At the HSE level, a S-for-Se substitution (next to 4 Ag and 2 Bi) in BiAg₃Se₄ [C2/m, #12] (1/16 substitution) shows a density of electronic states g(E) within roughly 0.4 eV on either side of the Fermi level of 0.310 states/eV per atom. According to r2SCAN+D3(BJ), an O-for-N substitution (site 3 of 4) in Zr₂Hf₅C₃N₄ [Cm, #8] (1/12 substitution) has a density of electronic states g(E) within roughly 0.4 eV on either side of the Fermi level of 0.234 states/eV per atom. At the LDA level, a S-for-As substitution in AlIn₂N₂As [P3m1, #156] (1/4 substitution) shows a density of electronic states g(E) within roughly 0.4 eV on either side of the Fermi level of 0.075 states/eV per atom. According to SCAN, a neutral La monovacancy in RhLaSi₃ [I4mm, #107] (supercell size: 25 atoms) has a density of electronic states g(E) within roughly 0.4 eV on either side of the Fermi level of 0.325 states/eV per atom. At the SOGGA level, a neutral Pd monovacancy in GaPd₆Ba₂As [R-3m, #166] (supercell size: 30 atoms) shows a density of electronic states g(E) within roughly 0.4 eV on either side of the Fermi level of 0.358 states/eV per atom. According to WC+SOC, Al₄Nb₇TiC₄ [P3m1, #156] has a density of electronic states g(E) within roughly 0.4 eV on either side of the Fermi level of 0.380 states/eV per atom. At the optPBE-vdW level, an Ag-for-Pd substitution (site 3 of 3) in Pd₈SbP₂ [C2/m, #12] (12.5% Ag substitution) shows a density of electronic states g(E) within roughly 0.4 eV on either side of the Fermi level of 0.392 states/eV per atom. At the HSE12s level, a Sc-for-Zr substitution (site 2 of 2) in MoZrN₂ [R-3, #148] (1/12 substitution) shows a density of electronic states g(E) within roughly 0.4 eV on either side of the Fermi level of 0.239 states/eV per atom. According to r²SCAN, a Zn-for-Ni substitution in Cu₂NiMo [P4mm, #99] (1/8 substitution) has a density of electronic states g(E) within roughly 0.4 eV on either side of the Fermi level of 0.603 states/eV per atom. At the r²SCAN level, a neutral Pd monovacancy (site 3 of 3) in In₂CuPd₅ [Pbam, #55] (supercell size: 32 atoms) shows a density of electronic states g(E) within roughly 0.4 eV on either side of the Fermi level of 0.337 states/eV per atom. According to GGA-PBEsol, neutral Mn on the Cu site in Zn₆CuMn [P4/mmm, #123] (supercell size: 32 atoms) has a density of electronic states g(E) within roughly 0.4 eV on either side of the Fermi level of 0.429 states/eV per atom, a DOS spin polarization near EF of -26.99 %, a total spin moment ms of the cell of 13.74 Bohr magnetons and a maximum site-projected spin moment of 3.090 Bohr magnetons. At the GGA-PBEsol level, In₂PdNiSr₂ [Pmn2₁, #31] shows a density of electronic states g(E) within roughly 0.4 eV on either side of the Fermi level of 0.589 states/eV per atom and a ΔE_mix vs. Pnma SrPdIn and Pnma SrNiIn of 1.859 meV/atom. At the GGA-PBEsol level, Sc₄CS₃ [I4/mmm, #139] shows a density of electronic states g(E) within roughly 0.4 eV on either side of the Fermi level of 0.337 states/eV per atom. At the GGA-PBEsol level, a Zn-for-Ga substitution in SnAl₃Ga₂Sr₅ [P-6m2, #187] (1/6 substitution) shows a density of electronic states g(E) within roughly 0.4 eV on either side of the Fermi level of 0.404 states/eV per atom. According to MS-B86bl, Cr substituting for Rh in WRh3 [P63/mmc] (1 in 18) has a density of electronic states g(E) within roughly 0.4 eV on either side of the Fermi level of 0.633 states/eV per atom. At the r2SCAN+rVV10 level, neutral Ca on the Ni site in Al₈Ni₄Ca [C2/m, #12] (supercell size: 26 atoms) shows a density of electronic states g(E) within roughly 0.4 eV on either side of the Fermi level of 0.315 states/eV per atom.